Calculated properties

When the band of the rock of CH3 bonded to Si (mixed with the antisymmetric Si-C stretch of CH3 bonded to Si; the 3rd highest in wavenumber of 3 such; 2 modes per cell) at the reacting site after the step O-H* + SiMe3(NMe2) → O-SiMe3* + HNMe2 on hydroxylated α-Al2O3(0001) surface with 15.3 bridging OH groups per nm² (1.4 nm² cell) is calculated with r²SCAN+rVV10 (remark: not checked against measurements; the product may have lower forms), the integrated IR absorption intensity per cell, polarised along the surface normal is 10 km/mol.
We ran r²SCAN+rVV10 on an m-HfO2 (001) slab in vacuum (P21/c, 6 cation layers) (with 1 HCl taken up on each face per 26 Å² cell) (remark: not checked against measurements) and found that its surface stress component parallel to the 5.09 Å lattice vector (positive = tensile) is 0.92 N/m, its diagonal component of the surface stress tensor perpendicular to the 5.09 Å lattice vector (tension taken as positive) is -1.52 N/m and its magnitude of the shear component of the surface stress along the 5.09 Å axis is 2.06 N/m.
When subsurface C migration toward the (10-10) surface of Ru (1.4 C atoms/nm², from its most stable site up to 2.15 Å deep to that on the surface) is calculated with RPBE on rescaled rev-vdW-DF2 geometries (remark: a lower route may have been missed), the effective barrier for the overall process, ZPE not included is 0.15 eV.
We ran HSE06 + Boltzmann transport with a constant relaxation time on orthorhombic Ba (space group Cmcm) (r2SCAN structure, axes a < c < b) (remark: the same calculation in r2SCAN missed its lab check on Hall coefficients for a constant mean free path; the structure isn't fully relaxed; the lattice has imaginary phonons at 295 K in one or more functionals) and found that its low-field ordinary Hall constant at 295 K for a field applied along the a direction (positive if hole-like) is 8.83 ×10⁻¹⁰ m³/C, its low-field Hall coefficient R0 for H ∥ b at T = 295 K is 8.18 ×10⁻¹⁰ m³/C, its ordinary Hall coefficient R0 in the low-field limit (T = 295 K, H ∥ c, negative for electrons) is 49.6 ×10⁻¹⁰ m³/C and its low-field ordinary Hall constant at 295 K, averaged over field directions (positive if hole-like) is 22.2 ×10⁻¹⁰ m³/C.
When tetragonal (P42/nmc) Hf0.75Zr0.25O2 with uncompensated vacancies on 1.56% of the O sites (stress-free, one quasi-random Hf24Zr8O63 cell) is calculated with r2SCAN (remark: the same calculation in r2SCAN+rVV10 missed its lab check), the ΔE relative to the polar Pca2_1 phase is 66.3 meV per formula unit.
We ran r²SCAN+rVV10 on zinc blende Al0.67Sc0.33N with B on 8.33% of the cation sites (stress-free, one quasi-random Al28Sc16B4N48 cell) (remark: not checked against measurements) and found that its ΔE vs. wurtzite (B4) is 119.6 meV per formula unit.
We ran HSE06 (partly with r²SCAN force constants) + T-matrix and Boltzmann transport on a cobalt dopant on a silicon site (Co_{Si}) in 3C-SiC (charge +1, no free-carrier scattering) (remark: the same calculation in r2SCAN missed its lab check on dopants that give free carriers; the defect's scattering is probably a little low; may not be converged in the phonon mesh; from a small supercell, whose images affect the defect strongly) and found that its threshold defect concentration (10% decrease in lattice thermal conductivity κ_lat, 300 K) is 6e+18 cm⁻³ and its threshold defect concentration (50% decrease in lattice thermal conductivity κ_lat, 300 K) is 1.2e+20 cm⁻³.
We ran ωB97M-V/C-PCM//B3LYP-D4 with no outer waters on the aqueous ligand substitution [ScF5(H2O)]²⁻ + F⁻ → [ScF6]³⁻ + H2O (remark: the same calculation in ωB97M-V/SMD missed its lab check) and found that its decadic logarithm of the complexation constant at 25 °C is 6.6.
When the reaction SiH3CH3(g) → SiH2CH3* + H* (dissociative adsorption) at the two atoms of one dimer (bare Ge and bare Ge) on clean Si(001)-2×1 (2.36 nm² cell) is calculated with transition-state theory on r²SCAN+rVV10 (remark: this method missed its lab check on barriers), the log10 of the gas-surface reaction rate in s⁻¹ per free site at a reactant gas pressure of 1 Torr and 400 °C is 1.6, the log10 of the gas-surface reaction rate in s⁻¹ per free site at a reactant gas pressure of 1 Torr and 600 °C is 1.8, the log10 of the gas-surface reaction rate in s⁻¹ per free site at a reactant gas pressure of 1 Torr and 800 °C is 1.9, the log10 of the gas-surface reaction rate in s⁻¹ per free site at a reactant gas pressure of 1 Torr and 1000 °C is 2.1, the log10 of the surface reaction rate constant in s⁻¹, starting from the adsorbed state, at 400 °C is 8.2 and the log10 of the surface reaction rate constant in s⁻¹, starting from the adsorbed state, at 600 °C is 9.1.
When Nd-doped tetragonal (P42/nmc) ZrO2 with Nd on 12.5% of cation sites and compensating vacancies on 3.12% of O sites (stress-free, one quasi-random Zr28Nd4O62 cell) is calculated with r²SCAN+rVV10 (remark: not checked against measurements), the smallest of the three pseudocubic lattice parameters is 5.147 angstrom, the median of the three pseudocubic lattice parameters is 5.150 angstrom and the largest pseudocubic lattice parameter is 5.189 angstrom.
When the transition state in the aqueous cleavage of the Si-Si bond of SiH3-SiH3 (a cluster model of silicon) by HF with acetic acid (3 further explicit waters, etchant at 1 mol/L, its parts already together, direct path with no adduct; at this point: Si-F forms, Si-Si breaks and 4 H transfers) is calculated with ωB97M-V/SMD//B3LYP-D4, the Si-Si WBO (bond to leaving group) is 0.15, the IAO-derived charge of the silicon center is 1.00 e, the IAO charge on the leaving Si is -0.13 e and the Wiberg index of the developing Si···F bond is 0.55.
We ran r²SCAN+rVV10 on the reaction O-H* + In(acac)3 → O-In(acac)2* + Hacac (first ligand exchange) on hydroxylated In2O3 (bixbyite) (111), 3.4 bridging OH/nm^2 (1.78 nm² cell) (remark: crowded by its periodic images) and found that its zero-point vibrational contribution to the activation energy out of the adsorbed precursor state is -0.01 eV and its zero-point vibrational energy (ZPVE) correction to the TS energy, relative to the separated reactants is 0.03 eV.
We ran RPBE on a single copper adatom at a close-packed step of Ag(100) (remark: the same calculation in r2SCAN+rVV10 missed its lab check on barriers) and found that its terrace hopping barrier, upper terrace is 0.525 eV, its Ea for hopping along the step foot is 0.341 eV, its E_hop for descent over the step (from the upper edge) is 0.601 eV, its Schwoebel barrier for hopping over the step edge (descent saddle less terrace saddle) is 0.112 eV, its Ea for step descent by exchange (initial state at the upper step edge) is 0.284 eV and its Ehrlich-Schwoebel (ES) barrier, exchange mechanism, as descent saddle minus terrace saddle is -0.204 eV.
When the reaction SiCl2* → SiCl* + Cl* on Si-terminated C49-TiSi2(021) (axes a < c < b) is calculated with RPBE//rev-vdW-DF2, the forward activation barrier from the adsorbed reactant is 0.66 eV and the transition-state energy referenced to the vapour-phase reactant is -0.82 eV.
When the gas-phase dissociative ionization e⁻ + Al(CH2Ph)Cl2 → Al(CH2Ph)Cl⁺ (rearranged) + Cl + 2 e⁻ is calculated with B2GP-PLYP-D3(BJ)//ωB97X-D3(BJ) (remark: not checked against measurements), the thermochemical threshold at 0 K is 11.44 eV.
We ran r²SCAN with HSE06 band edges on the argon interstitial (Ar_{i}) in anatase (TiO2) (remark: the carriers may be the host's own; a lower state may be missing) and found that its minimum stable charge state is 0.00 e.
We ran r²SCAN+rVV10 on a single In adatom on free-standing monolayer h-BN with an H-terminated six-atom ring vacancy (6 rim atoms, one H each) (where it lands) (remark: this method missed its lab check) and found that its vertical distance from the sheet midplane is 2.45 angstrom.
We ran transition-state theory on HSE06-D3(BJ)//r²SCAN+rVV10 on the reaction MoCl5 → MoCl4* + Cl* at a full inhibitor layer of bis(dimethylamino)dimethylsilane (bound by SiMe2(NMe2)2 + 2 H* → SiC4H13N* + C2H7N; 2.0 per nm²), less one molecule per cell, on amorphous WO3 slab with a surface OH density of 4.1 per nm², modeling the native oxide on tungsten (1.46 nm² cell, gas at 10 Pa) (remark: not checked against measurements; an unconfirmed saddle; one patch of a glass that a learned potential made; the product can fall back, so it assumes a further step that takes 1 s; with estimated vibrations) and found that its log10 of the net rate per site in s⁻¹ at 250 °C, for this reaction in the absence of competing ones is -3.9, its log10 of the net rate per site in s⁻¹ at 400 °C, for this reaction in the absence of competing ones is -3.3 and its log10 of the net rate per site in s⁻¹ at 550 °C, for this reaction in the absence of competing ones is -4.9.
We ran ωB97M(2)//PBE0-D3(BJ) on the gas-phase reaction CH3CH(CH3)NCHCHO → CH3CHNCHCHO + CH3 and found that its reaction enthalpy at 298 K is 302.8 kJ/mol.
We ran rev-vdW-DF2//r²SCAN+rVV10 on the reaction SiH4(g) → SiH3* + H* (dissociative adsorption) at the two atoms of one dimer (bare Si and bare Si) on clean Si(001)-(2×1) with one subsurface Sb atom just below the reaction site (2.36 nm² cell) (remark: not checked against measurements) and found that its E_ads before reaction (negative = bound) is -0.32 eV and its reaction energy with the separated reactants as the zero of energy, to the product is -1.79 eV.
We ran r²SCAN+rVV10 on r²SCAN geometries on one impact of a neutral 6.8 eV Xe atom on clean Pt(111) surface (incident at 30° from the normal, on a line that passes 1.73 Å from Pt at the top and 1.21 Å from Pt at the top, slab at 0 K, at the moment of the greatest force on the projectile) (remark: not checked against measurements; one trajectory, not a mean) and found that its potential energy V (zero for the slab at rest with the projectile far away) is 3.54 eV.
When the (10-10)-plane 180° domain wall of wz-MgS (the zigzag inversion boundary IDB*) is calculated with PBEsol (remark: not checked against measurements), the domain-wall energy is 80.3 mJ/m², the energy barrier for domain-wall motion by one step, per unit area is 173.1 mJ/m² and the polarization change from one side of the DW to the other is 108.2 μC cm⁻².
When the aqueous cleavage of the Si-N bond of SiH2(NH2)-NHSiH3 (a cluster model of hydrogen-rich nitride or polysilazane) by acid hydrolysis with H3O⁺ (3 further explicit waters, etchant at 1 mol/L, associative path) is calculated with DLPNO-CCSD(T)/CBS//B3LYP-D4 plus ωB97M-V/SMD solvation (remark: this method missed its lab check; in ωB97M-V/SMD it lies below a neighboring minimum, so is no barrier from that side), the TS2 free energy referenced to the free reactants (H-transfer step, T = 25 °C) is -7.1 kJ/mol.
We ran LDA on Cd-doped antipolar orthorhombic Pbca Hf0.5Zr0.5O2 with 3.12% Cd on the cation sites and 1.56% charge-compensating O vacancies on the O sites (stress-free, one quasi-random Zr16Hf15CdO63 cell) (remark: not checked against measurements) and found that its smallest of the three pseudocubic lattice parameters is 4.968 angstrom, its median of the three pseudocubic lattice parameters is 5.036 angstrom and its largest pseudocubic lattice parameter is 5.197 angstrom.
We ran r2SCAN on Si3Ge (P-4m2) with B on 4.17% of the Si sites (1.5×10²¹ cm⁻³) (ordered alloy, periodic array of neutral dopants, site beside 4 Si, at the undoped r2SCAN lattice, site symmetry -42m, no spin-orbit coupling) (remark: the same calculation in HSE06 missed its lab check; another form is close in energy, and other methods may prefer it) and found that its m_opt,c of the pristine host under rigid-band hole doping to the same carrier concentration is 0.374 mₑ and its optical mass for E ⊥ c in the rigid-band model of the undoped crystal at matched hole density is 0.373 mₑ.
When the ligand transfer F* + Hhfac → hfac* + HF, which hands hfac to a top Al atom (originally bonded to 5 F) on amorphous AlF3 (1.39 nm² cell) is calculated with rev-vdW-DF2//r²SCAN+rVV10 (remark: r2SCAN+rVV10 missed its lab check on barriers; a higher saddle may lie on the way; a lower path may exist; one site of one small amorphous model; the barrier may be largely the molecule's release from another site), the forward activation barrier starting from the adsorbed reactant is 1.65 eV, the transition-state energy relative to the separated reactants is 0.19 eV and the transition-state energy relative to the adsorbed products is 0.09 eV.
When an O atom (of a hydroxyl; neighbours Zn at 2.03 Å (which has 4 O), In at 2.29 Å (5 O); H at 0.988 Å; 0.99 Å from the defect) at interstitial H (charge -1; as a hydroxyl; nearest metals In at 2.6 Å, Zn at 2.6 Å, In at 2.7 Å, Zn at 2.7 Å and In at 2.8 Å) in amorphous In-Ga-Zn-O (In:Ga:Zn = 5:1:6) is calculated with HSE06 on r²SCAN geometries (remark: such values missed their lab check; a learned potential made the glass; the structure isn't a minimum in HSE06; it may ionize in a larger cell; metals trap two of the electrons, and in HSE06 such forms are almost never as stable as charge +1), the oxygen-17 quadrupolar coupling C_Q is -5.45 MHz and the η (EFG) is 0.55.
When cubic rocksalt (B1) AlN with 16.7% scandium substitution on the cation sublattice (stress-free, one quasi-random Al40Sc8N48 cell) is calculated with LDA (remark: the same calculation in r2SCAN+rVV10 missed its lab check), the ΔE vs. wurtzite (B4) is 89.7 meV per formula unit.
When Si2Cl6 adsorbed on a free monolayer of MoS2 (coverage 0.72 per nm², intact) is calculated with r²SCAN+rVV10, the net QTAIM charge of the adsorbate is -0.01 e and the VL shift upon adsorption is -0.06 eV.
We ran rev-vdW-DF2 on the Ta(CH3)3Cl2* + AlI3* → Ta(CH3)3Cl* + AlClI3* step on the (110) surface of Al3Ta with Al termination (remark: this method puts whole depositions too far uphill; an adsorbed state has a lower form, perhaps behind a barrier; a bond is so stretched that an adsorbate may be little more than its pieces) and found that its reaction energy for separately adsorbed reactants and products is -1.24 eV.
When polar α-In2Se3-type monolayer Ga2S3 covered with a monolayer of MoS2 (2×2 on √3×√3 cells, rotated by 30°, the polar layer strained to fit, the polar layer's dipole away from MoS2, which lies on its sixfold side) is calculated with rev-vdW-DF2 (remark: not checked against measurements), the interlayer binding energy Eb is 16.00 meV/Å², the interlayer spacing d (between the facing atomic planes) is 3.310 angstrom and the out-of-plane electrostatic potential difference Δφ, vacuum above minus below is -1.395 V.
When gaseous FeCpCl(CO)2⁻ (doublet, anion of: dicarbonylchloro(cyclopentadienyl)iron) is calculated with B2GP-PLYP-D3(BJ)//ωB97X-D3(BJ) (remark: spin-contaminated), the E_elec(S = 3/2) − E_elec(S = 1/2) is 1.03 eV.